crystal  space group  case  theory  remark  result
Hf2IrSi2  Immm  -  HSE06 hybrid DFT  without LO-TO splitting  highest Γ-point phonon frequency 466 1/cm
Mg2CuAgAl2  C2/m  -  EAM (force field)  -  volume 17.8 A^3/atom
ordered Cd0.25Zn0.75Se  P-4m2  -  CHGNet 0.3.0 (machine-learned potential)  without LO-TO splitting  highest Γ-point phonon frequency 195 1/cm
BaSbSi  P-6m2  -  SCAN  -  volume 32.0 A^3/atom
TiZn2Al  P4/mmm  -  DFT (PBEsol)  without LO-TO splitting  highest Γ-point phonon frequency 349 1/cm
HfNi2Si2  I4/mmm  -2% [001] uniaxial strain  r2SCAN meta-GGA  -  out-of-plane (c-axis) ρλ product 7.171 10⁻¹⁶ Ω m²; strain energy per atom 2.767 meV atom⁻¹; uniaxial stress σ (positive in tension) -3.500 GPa
LaLuNb2O8  Cm  ε_biax = +1% in the (001) plane  DFT (PBEsol)  -  volume 13.3 A^3/atom
NbCuNi6  Cmmm  at 4 GPa  r2SCAN meta-GGA  -  volume 11.2 A^3/atom
HP1-SiS2  P21/c  +2.4% uniaxial strain along [010]  HSE06+BSE  -  exciton binding energy (lowest direct state) 0.762 eV; E_X (lowest bright state) 4.021 eV; index of refraction n at a wavelength of 589 nm accounting for electron-hole attraction 2.315
TiSi5C6  P3m1  -  GFN1-xTB (tight binding)  -  volume 11.3 A^3/atom
Ti2Co  I4/mmm  at 8 GPa  DFT-LDA  -  net spin moment 0.00 μB/atom
Sr4SiGeO8  F222  +2.25% shear strain between [100] and [001]  rigid-ion Morse (force field)  -  wavenumber of the lowest-lying optical phonon at the Brillouin zone centre (negative if imaginary) 50.66 1/cm